Computed values

Q: What does r²SCAN on HSE06 geometries give for the Fe(Ga)–Vac(N) center in α-gallium mononitride (charge +2, spin 2, about Cs symmetry, nucleus: Ga with 4 N at 1.94 to 1.96 Å, 3.09 Å from the atom with the most spin, mean of 2 alike)?
A: The e²qQ/h for ⁶⁹Ga is 5.08 MHz and the site spin magnetisation (Voronoi-cell integration) is 0.009 electrons.

Task: estimate the LAK result for LuNi₂Si₂ (I4/mmm) (r2SCAN structure).
Answer: ballistic conductance per unit area across the (001) plane 0.864 ×10¹⁵ S/m², ballistic conductance per unit area across the (100) plane 0.703 ×10¹⁵ S/m², ballistic conductance per unit area across the (110) plane 0.665 ×10¹⁵ S/m², ballistic conductance per unit area across the (101) plane 0.743 ×10¹⁵ S/m² and ballistic conductance per unit area across the (111) plane 0.694 ×10¹⁵ S/m²

Task: estimate the r²SCAN+rVV10 result for a freestanding (111)-oriented monoclinic HfO₂ (P21/c) thin film with a thickness of 8 cation layers (with 4 H2O taken up on each face per 49 Å² cell) (remark: not checked against measurements).
Answer: average bond length in cation layer 1 from the surface (averaged over both surfaces) 2.128 Å, average bond length in cation layer 2 from the surface (averaged over both surfaces) 2.123 Å, average bond length in cation layer 3 from the surface (averaged over both surfaces) 2.125 Å and average bond length in cation layer 4 from the surface (averaged over both surfaces) 2.125 Å

Q: What does PBE0-D3(BJ) give for gaseous In(iBu)Cl2?
A: The dipole moment is 4.53 D, the E(HOMO) is -8.07 eV, the computed HOMO-LUMO energy gap is 6.51 eV, the ZPVE is 324.2 kJ/mol, the S°_298 is 435 J/(mol K) and the harmonic wavenumber of the most intense infrared absorption is 357 cm^-1.